Task: estimate the rev-vdW-DF2 result for the reaction CH2CH* + O* → CH2C* + OH* on the Ir(100) surface (remark: this method missed its lab check).
Answer: Ea relative to separately adsorbed reactants 0.78 eV

Q: What does r2SCAN+rVV10 give for vacancy-compensated Y-doped Pca2₁ Hf0.25Zr0.75O2, Y on 6.25% of cation sites and vacancies on 1.56% of O sites (fully relaxed, one Zr23Hf7Y2O63 special quasirandom structure (SQS), single-domain, x_1 along the long axis and x_3 along P, with P referenced to fluorite) (remark: not checked against measurements)?
A: The piezoelectric modulus d33 is -2.5 pm/V, the piezoelectric modulus d31 is -1.5 pm/V, the piezoelectric modulus d32 is -3.1 pm/V, the piezoelectric modulus d15 is -2.2 pm/V, the piezoelectric modulus d24 is 7.9 pm/V and the effective piezoelectric coefficient d33,f of a clamped film along c is -3.99 pm/V.

Task: estimate the r2SCAN+rVV10 result for single K atom on freestanding monolayer 1H-MoTe2 with a V_Mo defect (landing site, 62 atoms in the sheet supercell).
Answer: highest occupied eigenvalue aligned to the electrostatic vacuum potential on the atom's side -3.91 eV and E_LUMO vs. vacuum level on the side with the atom -3.36 eV

Task: estimate the rev-vdW-DF2 result for the band of the antisymmetric C-H stretch of CH3 bonded to N (mixed with the antisymmetric C-H stretch of CH3 bonded to C; the higher in wavenumber of 2 such; 2 modes per cell) at the reacting site after the step N-H* + Mo(NtBu)2(NMe2)2 → N-Mo(NtBu)2(NMe2)* + HNMe2 on β-Si3N4(0001) with surface densities of 6.0 nm⁻² for NH2 and 6.0 nm⁻² for NH (slab model with a cell area of 1.5 nm²) (remark: the product may have lower forms).
Answer: ⟨d⟩ of the stretching bonds 1.101 Å

Task: estimate the r2SCAN on r2SCAN+rVV10 geometries result for an I atom (bonded to Si, and to Ti of the surface; one of 2 alike) of intact adsorbed SiH2I2 on TiO2(101) (anatase, clean surface) (coverage 0.86 × 10¹⁴ cm⁻²) (remark: at best metastable, as a reacted form is lower).
Answer: ground-state Bader charge of I -0.51 e, Bader charge on core-ionised I, counting the hole's positive charge 0.12 e and ΔN_Bader of the adsorbate (core-hole state minus ground state, overestimates charge transfer) 0.12

Task: estimate the r2SCAN meta-GGA result for Fd-3m Ge_(1−x)Mg_x with x = 0.781% (3.4×10²⁰ substitutional Mg atoms per cm³) (periodically repeated neutral dopants, lattice constants fixed at the undoped r2SCAN values, no SOC, L-point conduction band edge) (remark: not checked against measurements).
Answer: dopant-induced shift of the lowest CBM sublevel 0.025 eV, spectral weight of the lowest sublevel of the split CBM 73 %, energy of the second-lowest split conduction-band-edge level in the doped crystal relative to the undoped edge 0.116 eV and spectral weight of the first excited sublevel of the split conduction band minimum (CBM) 17 %

Q: What does RPBE give for cubic ruthenium monosilicide (space group No. 221) (under [110] uniaxial compressive stress) (remark: past the first instability in r2SCAN)?
A: The compressive load per unit instantaneous area at 15% axial shortening is 35.2 GPa and the compressive load per unit instantaneous area at 16% axial shortening is 33.1 GPa.

Q: What does rev-vdW-DF2 give for the band of the bend of SiH bonded to two N and O (the lower in wavenumber of 2 such; one mode per cell) at the reacting site after the step O-SiMe3* + SiH(NMe2)3 → O-SiH(NMe2)2* + SiMe3(NMe2) (earlier: SiMe3(NMe2) binds at O-H and loses NMe2 as HNMe2) on OH-terminated α-cristobalite SiO2(101) with 4.9 single Si-OH groups per nm² (slab model with a cell area of 1.6 nm²) (remark: such values missed their lab check in r2SCAN+rVV10; the product may have lower forms)?
A: The harm. freq. is 809 cm-1.

Task: estimate the HSE06 hybrid DFT result for defect complex of an oxygen vacancy and an added sulfur atom near the a-SiO2/a-InGaZnO4 heterointerface (3.3 Å from interface 1 on the amorphous InGaZnO4 side) (remark: one site in one model; one charge is only metastable; the glass itself may hold the carrier; the passivant doesn't stay bonded at the defect; includes a wider rearrangement of the stack; an unsure charge correction; this method missed its lab check).
Answer: +6/+5 CTL referenced to the VBM of amorphous InGaZnO4 3.51 eV

Q: What does r2SCAN-D4/SMD//B3LYP-D4 with no outer waters give for the aqueous conversion of [Cd(SO4)(OH)(H2O)3]⁻ (distorted trigonal bipyramidal, singlet, ligand bound by 1 sulfuryl O) to [Cd(SO4)(OH)(H2O)2]⁻ (tetrahedral, singlet, ligand bound by 1 sulfuryl O) (balanced by liquid water; ligand, in any protonation state: sulfate) (remark: not checked against measurements)?
A: The standard Gibbs energy change (ΔG°, 25 °C) is 4.8 kJ mol⁻¹.

Q: What does HSE06 hybrid DFT give for Mg replacing B complexed with Si replacing B in hexagonal boron nitride (at the measured lattice, charge +1, spin 1/2, about C1 symmetry, nucleus: N with 2 B at 1.43 to 1.44 Å and 1 Mg at 2.00 Å, with the most spin)?
A: The ¹⁴N Fermi contact hyperfine constant is 45.0 MHz, the axial part b of the ¹⁴N hyperfine interaction (A∥ = a_iso + 2b) is 35.1 MHz, the ¹⁴N quadrupole coupling constant e²qQ/h is 4.16 MHz, the nuclear quadrupole coupling asymmetry η is 0.45, the Voronoi spin population of the atom is 0.680 electrons and the atomic s spin population ρs (PAW sphere) is 0.025 electrons.

Q: What does r2SCAN+rVV10 give for the reaction FeCl* + F* + HCl(g) → FeCl2* + HF(g) at a top Fe atom (originally bonded to 5 F) on FeF3(01-12) (5-fold-coordinated site) (in-plane supercell area: 1.33 nm2) (remark: not checked against measurements; a state may be metastable)?
A: The reaction energy for uptake of the ligand is 0.13 eV.

Task: estimate the r2SCAN+rVV10 result for initially bare cubic TaN(100), after adsorbing 20.8 H per nm² (0.77 nm² cell) (remark: a rebuilt layer, which a real surface needn't reach; from a provisional projection; r2SCAN+rVV10's magnetism here may be an artefact; the slab may be too thin; the starting surface has a lower form).
Answer: ⟨ICOHP⟩ of intact Ta–N back bonds, before modification, surface Ta sites taking up 4 added H -3.91 eV and average Ta-N back-bond ICOHP after surface modification (unbroken bonds, surface Ta with 4 added H) -2.88 eV

Q: What does HSE06 hybrid DFT give for a Ga dangling bond (backed by two As and one O) with Ge in place of the Ga near the interface of Al2O3 on cation-terminated In0.5Ga0.5As(001) (interface 2: In0.5Ga0.5As(001)/Al2O3, lower In0.5Ga0.5As face, cation termination, 0.3 Å into In0.5Ga0.5As) (remark: one site in one model)?
A: The total spin magnetization in charge state -1 is 1 μ_B, the nearest-neighbour distance of the Ge atom (Ge–As), q = -1 is 2.513 Å, the partial charge of the germanium atom from intrinsic atomic orbitals, charge state -1 is 0.07 e and the peak single-atom spin from Hirshfeld population analysis, on Ge, in the -1 charge state is 0.51 μ_B.

Q: What does PBE0-D3(BJ)/SMD//B3LYP-D4 give for the aqueous cleavage of the Si-Cl bond of Si(SiH3)3-Cl (a cluster model of silicon after a halogen's etch) by HF (no further explicit waters, etchant at 1 mol/L, direct path with no adduct) (remark: this method missed its lab check)?
A: The relative Gibbs energy of the pre-reactive complex (25 °C, separated reactants as zero) is 20.6 kJ mol⁻¹, the ΔG‡ relative to separated reactants (Si-F forming, Si-Cl breaking, H transfer, 25 °C) is 156.4 kJ mol⁻¹ and the ΔG of the product complex vs. separated reactants (25 °C) is 16.3 kJ mol⁻¹.

Q: What does HISS + one-dimensional multiphonon theory with HSE06 coupling give for Sn replacing Al in rhombohedral lanthanum aluminate (space group No. 167) (μ_tot(q = 0) = 1 μB, μ_tot(q = -1) = 0 μB) (remark: one charge is never the lowest (negative U); such values missed their lab check badly, and real capture can be far faster)?
A: The σn(T = 300 K) for direct multiphonon capture of an electron at a defect of charge 0 is 5.2e-16 cm².